Calculated properties

## gaseous CFBr2I, name: dibromofluoroiodomethane
binary-encounter-Bethe (BEB) theory on G0W0 levels//ωB97X-D3(BJ) results
remark: not checked against measurements
electron-impact ionization rate coefficient (Maxwellian electrons, kT = 2 eV): 5.4e-16 m³/s
electron-impact ionization rate coefficient (Maxwellian electrons, kT = 3 eV): 4.3e-15 m³/s
electron-impact ionization rate coefficient (Maxwellian electrons, kT = 5 eV): 2.6e-14 m³/s
electron-impact ionization rate coefficient (Maxwellian electrons, kT = 10 eV): 1.3e-13 m³/s

## beta-Si$_3$N$_4$, O–H complex (O$_{\mathrm{N}}$–H$_{\mathrm{i}}$), on the N site with 3 Si neighbours at a mean 1.73 Å, net spin 0 μB at charge +2 and 1 μB at charge +1
HSE06 hybrid DFT results
remark: one charge is never the lowest (negative U); the pair isn't bound at some charges
mass-weighted displacement ΔQ between the charge states (+2/+1): 3.17 amu^½ Å
largest displacement of an atom between the charge states (+2/+1): 0.51 Å

## zinc-blende SiC (3C, F-43m) with 3.12% Zn substitution on the C sublattice (1.5×10²¹ dopants/cm³), periodic array of neutral dopants, at the undoped r2SCAN lattice, no spin-orbit coupling
HSE06 on r²SCAN geometries results
remark: not checked against measurements; one dopant per cell can't show mixed charge states
number of free carriers per dopant in the host's bands: 0.00

## orthorhombic Hf0.5Zr0.5O2(100) on amorphous SiO2, O atom (bonded to 2 Hf at 2.01 to 2.28 Å and 1 Zr at 2.09 Å; 3.2 Å from the defect's centre; 2.9 Å into the orthorhombic Hf0.5Zr0.5O2 from the interface) at an O vacancy (charge -2; 4.5 Å into the orthorhombic Hf0.5Zr0.5O2 from the interface) in a stack
r²SCAN ΔSCF on HSE06 geometries results
remark: atoms' shifts narrowly missed their lab check; one small model of the interface; the alloy is an ordered stand-in
core-level O 1s binding-energy shift (relative to the mean line inside the orthorhombic Hf0.5Zr0.5O2 without the defect): -0.96 eV

## the aqueous equilibrium [Cu(H2O)4]⁺ + C9H6NO⁻ ⇌ [Cu(C9H6NO)(H2O)] + 3 H2O, ligand, in any protonation state: 8-hydroxyquinolinate
ωB97M-V/SMD//B3LYP-D4 with no outer waters results
remark: this method missed its lab check; the method's mean absolute error on like measurements is 9.3 log units
log10 of the binding constant at 25 °C: 14.1
standard Gibbs energy of reaction at 25 °C: -80.6 kJ/mol

## hydroxylated α-Al2O3(1-102), with 4.1 terminal OH and 4.1 bridging OH per nm², recoil ejection of Al(OH) from the surface, kick along the outward normal to the group Al(OH) as a whole, which has 5 Al-O bonds to the surface and whose Al lies 2.26 Å below the highest atom, 1.22 nm² cell at 0 K, one trajectory after a recoil of 20.88 eV
r²SCAN molecular dynamics results
greatest force pulling the Al(OH) back: 7.12 eV/Å
rise of the Al(OH) at the greatest force: 1.66 Å
angle of its flight from the normal (as the Al(OH) comes clear): 39 degrees
kinetic energy of its lateral motion (as the Al(OH) comes clear): 1.50 eV
kinetic energy of its rotation and vibration (as the Al(OH) comes clear): 0.07 eV
kinetic energy of the slab (as the Al(OH) comes clear): 3.16 eV

## Al(CH$_3$)F$_2$ on Al-terminated D0₂₃-ZrAl$_3$(110)
detailed balance with unit sticking on RPBE//rev-vdW-DF2 results
remark: the same calculation in rev-vdW-DF2 missed its lab check on binding energies
log10 of the desorption rate constant in s⁻¹ (200 °C): 3.7
log10 of the desorption rate constant in s⁻¹ (300 °C): 6.1
log10 of the desorption rate constant in s⁻¹ (400 °C): 7.7

## the reaction Hf(N(CH3)2)2CpN* → Hf(N(CH3)2)2(Cp)* + N* on Hf/N-terminated HfN(100)
r²SCAN+rVV10//rev-vdW-DF2 results
remark: this method puts whole depositions too far uphill
reaction energy (each species adsorbed separately): 2.06 eV